First-principles data

the reaction BH3* → BH2* + H* on Ru(0001) precovered with 11.8 F per nm², 1.02 nm² cell by r²SCAN+rVV10//rev-vdW-DF2 (remark: the same calculation in rev-vdW-DF2 missed its lab check on clean surfaces' barriers; the barrier may be too high, as the path starts above the reactants' lowest state) -> energy barrier for the surface reaction from the adsorbed initial state 0.89 eV, E_a of the reverse step, with the products adsorbed apart as the reference 0.31 eV, transition-state destabilisation relative to the clean surface, both energies referenced to the gas (positive = less stable) 2.41 eV
*SiHOH → *SiOH + *H on Mo₃Si(110) (Si-terminated) by optB88-vdW//rev-vdW-DF2 (remark: the same calculation in rev-vdW-DF2 missed its lab check; the top lies below the separated reactants or products) -> energy barrier for the surface reaction from the adsorbed initial state 0.22 eV
F-transfer step from adsorbed CF₃C(O)CC(CF)O to the Cu(111) surface, CF₃C(O)CC(CF)O* → CF₂C(O)CC(CF)O* + F* by RPBE//rev-vdW-DF2 -> energy barrier for the surface reaction from the adsorbed initial state 0.93 eV
RhCl(CO)₂(a) → Rh(CO)₂(a) + Cl(a) on the Rh(111) surface with a preadsorbed oxygen density of 9.9 atoms/nm², lateral cell area: 1.01 nm² by rev-vdW-DF2 (remark: this method missed its lab check on clean surfaces' barriers; the layer rearranges into a higher form than its reference, and a lower one may exist; the search may have missed a lower arrangement of the layer) -> energy barrier for the surface reaction from the adsorbed initial state 0.69 eV, E_a of the reverse step, with the products adsorbed apart as the reference 0.15 eV, energy of the activated complex relative to the reactant in the gas phase -1.26 eV, transition-state destabilisation relative to the clean surface, both energies referenced to the gas (positive = less stable) 2.08 eV
Cl-transfer step from adsorbed MoOCl₄ to the Mo(321) surface, MoOCl₄* → MoOCl₃* + Cl* by rev-vdW-DF2 (remark: this method missed its lab check; it probably has a faster way to split; further bonds break past the saddle) -> energy barrier for the surface reaction from the adsorbed initial state 0.08 eV, energy of the activated complex relative to the reactant in the gas phase -6.79 eV
the reaction CH2C(C)NH2* → CH2CC* + NH2* on Mo/N-terminated β-Mo2N(001) by rev-vdW-DF2 (remark: this method missed its lab check; the program warned about an electronic state) -> energy barrier for the surface reaction from the adsorbed initial state 1.07 eV
the reaction CH2C(C)C* → CHC(C)C* + H* on Ni(111) by RPBE//rev-vdW-DF2 -> energy barrier for the surface reaction from the adsorbed initial state 1.36 eV
Al(C₂H₅)I(ads) → AlI(ads) + C₂H₅(ads) on mixed-terminated (Al/Sc) Al₃Sc(111) by rev-vdW-DF2 (remark: this method missed its lab check) -> energy barrier for the surface reaction from the adsorbed initial state 1.13 eV